First-principles data

Q: What does DFT (r2SCAN) give for BaIrGeO6 in P312 (remark: not the ground state; doubtful)?
A: The net moment is 0.3 μB per atom.

Q: What does DFT-PBEsol give for the (010) surface of MgHg4SeTe4 in Imm2 (4.6 Å film)?
A: The surface energy is 0.2 J/m².

Q: What does DFT-PBEsol give for neutral palladium on the silver site in ZrPd5Ag2 in I4/mmm (32-atom simulation cell, with respect to the elemental phases)?
A: The defect formation energy is -0.1 eV.

Q: What does hybrid DFT (HSE06) give for tellurium at the phosphorus position in Al2PBi in I-42d (1 in every 8 substituted)?
A: The substitution energy is 1.4 eV.

Task: estimate the SCAN+rVV10 result for a neutral phosphorus self-interstitial in Rb2PdP2 in Cmcm (30-atom simulation cell, with respect to the elemental phases) (remark: doubtful: it includes the strain energy of another functional's geometry).
Answer: defect formation energy 0.3 eV

Task: estimate the DFT-PBEsol result for HfNb2WN4 in P-6m2.
Answer: density of states within about 0.4 eV of the Fermi level 0.346 states/eV per atom

Q: What does rev-vdW-DF2 give for the (010) surface of Ca2PtAu in Amm2 (7.8 Å film) (remark: doubtful: it includes the strain energy of another functional's geometry)?
A: The surface energy is 1.0 J/m².

Task: estimate the DFT-PBEsol result for indium at the yttrium position in yttrium trifluoride in P-3c1 (1 in every 6 substituted).
Answer: theoretical widest gap near the Fermi level 4.864 eV and theoretical gap between filled and empty levels 4.864 eV

Task: estimate the MS-PBEl result for body-centered cubic niobium metal.
Answer: density of states within about 0.4 eV of the Fermi level 1.403 states/eV per atom

Task: estimate the HSE12 result for a (010) film of LuYO4 (about 7 Å thick (on the ordered crystal's own axes), with La for the outermost Lu).
Answer: ionization potential 5.2 eV

Task: estimate the hybrid DFT (HSE06) result for a sheet of ScSe2.
Answer: ionization potential 6.7 eV

Q: What does DFT-PBEsol give for lanthanum at the scandium position (next to 10 Cu and 8 Ni) in Sc2Ni5Cu5 in Pmmm (1 in every 4 substituted)?
A: The density of states within about 0.4 eV of the Fermi level is 0.688 states/eV per atom.

Task: estimate the hybrid DFT (HSE06) result for CoNi3Cu6 in C2.
Answer: net moment 0.4 μB per atom

Task: estimate the DFT-PBEsol result for Pd substituting for Ni in CaYNi4Si4 in Cmmm (1 in 12).
Answer: density of states within about 0.4 eV of the Fermi level 0.620 states/eV per atom

Task: estimate the hybrid DFT (HSE06) result for the (11-20) surface of SrNi2F6 in P-31m (7.8 Å film).
Answer: net moment 0.4 μB per atom

Task: estimate the r2SCAN+SOC result for a neutral Pd vacancy (next to 8 Pd and 4 Sc) in LaScPd6 in P4/mmm (32-atom cell, from the pure elements).
Answer: defect formation energy 1.9 eV